DFT results

Calculations on ordered Sn<sub>0.5</sub>Ge<sub>0.5</sub>O<sub>2</sub> (Cmmm) with G0W0@r2SCAN yield a fast impact-ionisation onset E<sub>onset</sub> (electrons, G0W0) of 13.29 eV, a calculated G0W0 band gap used for the impact ionization rates of 3.60 eV, a G0W0 onset energy for rapid impact ionization by hot holes of 8.4 eV and a G0W0 electron lifetime at 15 eV above the CBM of 6.86 fs.

With G0W0@r2SCAN, we obtain for RbInBr4 (Pnna) a fast impact-ionisation onset E<sub>onset</sub> (electrons, G0W0) of 10.94 eV, a calculated G0W0 band gap used for the impact ionization rates of 6.03 eV, a G0W0 onset energy for rapid impact ionization by hot holes of 12.6 eV and a G0W0 electron lifetime at 15 eV above the CBM of 1.81 fs.

Calculations on CdSnSbP (Cc) with G0W0@r2SCAN yield a fast impact-ionisation onset E<sub>onset</sub> (electrons, G0W0) of 4.43 eV, a calculated G0W0 band gap used for the impact ionization rates of 0.49 eV, a G0W0 onset energy for rapid impact ionization by hot holes of 3.5 eV and a G0W0 electron lifetime at 15 eV above the CBM of 0.47 fs.

With G0W0@r2SCAN, we obtain for ordered Mg<sub>0.5</sub>Hg<sub>0.5</sub>O (R-3m) a fast impact-ionisation onset E<sub>onset</sub> (electrons, G0W0) of 6.26 eV, a calculated G0W0 band gap used for the impact ionization rates of 3.69 eV, a G0W0 onset energy for rapid impact ionization by hot holes of 6.5 eV and a G0W0 electron lifetime at 15 eV above the CBM of 1.51 fs.

With G0W0@r2SCAN, we obtain for MoAs<sub>14</sub>O<sub>24</sub> (P1) a fast impact-ionisation onset E<sub>onset</sub> (electrons, G0W0) of 9.34 eV, a calculated G0W0 band gap used for the impact ionization rates of 6.10 eV, a G0W0 onset energy for rapid impact ionization by hot holes of 9.2 eV and a G0W0 electron lifetime at 15 eV above the CBM of 1.40 fs.

With G0W0@r2SCAN, we obtain for In<sub>2</sub>Te<sub>2</sub>Se (Cc) a fast impact-ionisation onset E<sub>onset</sub> (electrons, G0W0) of 5.21 eV, a calculated G0W0 band gap used for the impact ionization rates of 2.02 eV, a G0W0 onset energy for rapid impact ionization by hot holes of 3.9 eV and a G0W0 electron lifetime at 15 eV above the CBM of 0.52 fs.

Calculations on HfSeS (P3m1) with G0W0@r2SCAN yield a fast impact-ionisation onset E<sub>onset</sub> (electrons, G0W0) of 5.45 eV, a calculated G0W0 band gap used for the impact ionization rates of 1.80 eV, a G0W0 onset energy for rapid impact ionization by hot holes of 4.0 eV and a G0W0 electron lifetime at 15 eV above the CBM of 0.56 fs.

With G0W0@r2SCAN, we obtain for K<sub>2</sub>SnTe<sub>5</sub> (I4/mcm) a fast impact-ionisation onset E<sub>onset</sub> (electrons, G0W0) of 5.27 eV, a calculated G0W0 band gap used for the impact ionization rates of 1.10 eV, a G0W0 onset energy for rapid impact ionization by hot holes of 2.8 eV and a G0W0 electron lifetime at 15 eV above the CBM of 0.48 fs.

Calculations on ordered Ba<sub>0.25</sub>Sr<sub>0.75</sub>O (Pm-3m) with G0W0@r2SCAN yield a fast impact-ionisation onset E<sub>onset</sub> (electrons, G0W0) of 10.0 eV, a calculated G0W0 band gap used for the impact ionization rates of 4.65 eV, a G0W0 onset energy for rapid impact ionization by hot holes of 10.0 eV and a G0W0 electron lifetime at 15 eV above the CBM of 1.05 fs.

With G0W0@r2SCAN, we obtain for RhSbAs (P21/c) a fast impact-ionisation onset E<sub>onset</sub> (electrons, G0W0) of 3.48 eV, a calculated G0W0 band gap used for the impact ionization rates of 0.77 eV, a G0W0 onset energy for rapid impact ionization by hot holes of 3.4 eV and a G0W0 electron lifetime at 15 eV above the CBM of 0.62 fs. Experiment gives it a band gap of 0.4 eV (ceramic, 300 to 500 K, thermal gap, approximate, resistivity vs temperature).

With G0W0@r2SCAN, we obtain for Mg3MoO6 (R-3) a fast impact-ionisation onset E<sub>onset</sub> (electrons, G0W0) of 9.94 eV, a calculated G0W0 band gap used for the impact ionization rates of 4.57 eV, a G0W0 onset energy for rapid impact ionization by hot holes of 5.1 eV and a G0W0 electron lifetime at 15 eV above the CBM of 1.65 fs.

Calculations on HgGa<sub>4</sub>P<sub>4</sub>Se (R3m) with G0W0@r2SCAN yield a fast impact-ionisation onset E<sub>onset</sub> (electrons, G0W0) of 5.6 eV, a calculated G0W0 band gap used for the impact ionization rates of 1.83 eV, a G0W0 onset energy for rapid impact ionization by hot holes of 4.8 eV and a G0W0 electron lifetime at 15 eV above the CBM of 0.54 fs.